Crystal, Symmetry, Case, Method, Surface energy [J/m²]
(112̄0)-oriented LaHg₂ surface, P6/mmm, d_slab = 7.5 Å, PET-MAD-S 1.6 (machine-learned potential), 0.79